DFT results

rev-vdW-DF2 run on reaction Al(acac)(CH3)* → Al(CH3)* + acac* on Ru(0001), acac: acetylacetonate (remark: this method missed its lab check) finished: activation barrier from the adsorbed reactant = 1.17 eV